First-principles data

[HSE06] Na3Cu2FeO6 (C2/m), temperature: 300: fraction of the scattering of heat-carrying phonons arising from four-phonon (4ph) processes in an HSE06 Boltzmann transport calculation at 300 K = 17.5 %, Λ at κ_cum/κ_L = 0.5 (HSE06 phonon BTE, 300 K) = 11.4 nm
[HSE06] Y2CTe (P63/mmc), temperature: 300: fraction of the scattering of heat-carrying phonons arising from four-phonon (4ph) processes in an HSE06 Boltzmann transport calculation at 300 K = 6.8 %, Λ at κ_cum/κ_L = 0.5 (HSE06 phonon BTE, 300 K) = 16.0 nm
[HSE06] BaCu(PO4)F (P2_12_12_1), temperature: 300: fraction of the scattering of heat-carrying phonons arising from four-phonon (4ph) processes in an HSE06 Boltzmann transport calculation at 300 K = 11.8 %, Λ at κ_cum/κ_L = 0.5 (HSE06 phonon BTE, 300 K) = 15.9 nm
[HSE06] YMnFeO5 (Pbam), temperature: 300: fraction of the scattering of heat-carrying phonons arising from four-phonon (4ph) processes in an HSE06 Boltzmann transport calculation at 300 K = 3.8 %, Λ at κ_cum/κ_L = 0.5 (HSE06 phonon BTE, 300 K) = 56.7 nm
[HSE06] NiFe2O4 (P4122), temperature: 300: fraction of the scattering of heat-carrying phonons arising from four-phonon (4ph) processes in an HSE06 Boltzmann transport calculation at 300 K = 4.0 %, Λ at κ_cum/κ_L = 0.5 (HSE06 phonon BTE, 300 K) = 218.7 nm, HSE06 isotope effect P = κ_pure/κ_nat − 1 on the lattice thermal conductivity at 300 K = 0.77 %
[HSE06] AgCuHgGeTe4 (I-4), temperature: 300: fraction of the scattering of heat-carrying phonons arising from four-phonon (4ph) processes in an HSE06 Boltzmann transport calculation at 300 K = 19.3 %, Λ at κ_cum/κ_L = 0.5 (HSE06 phonon BTE, 300 K) = 90.3 nm
[HSE06] pyrophanite (manganese titanate), temperature: 300: fraction of the scattering of heat-carrying phonons arising from four-phonon (4ph) processes in an HSE06 Boltzmann transport calculation at 300 K = 7.8 %, Λ at κ_cum/κ_L = 0.5 (HSE06 phonon BTE, 300 K) = 38.9 nm
[HSE06] HfV2O6 (Pbcn), temperature: 300: fraction of the scattering of heat-carrying phonons arising from four-phonon (4ph) processes in an HSE06 Boltzmann transport calculation at 300 K = 4.5 %, Λ at κ_cum/κ_L = 0.5 (HSE06 phonon BTE, 300 K) = 13.4 nm
[HSE06] Pd6Ag2S (Fm-3m), temperature: 300: fraction of the scattering of heat-carrying phonons arising from four-phonon (4ph) processes in an HSE06 Boltzmann transport calculation at 300 K = 13.6 %, Λ at κ_cum/κ_L = 0.5 (HSE06 phonon BTE, 300 K) = 5.6 nm
[HSE06+D3] Sn2Te3 (R-3m): fraction of the scattering of heat-carrying phonons arising from four-phonon (4ph) processes in an HSE06 Boltzmann transport calculation at 300 K = 7.8 %, Λ at κ_cum/κ_L = 0.5 (HSE06 phonon BTE, 300 K) = 13.3 nm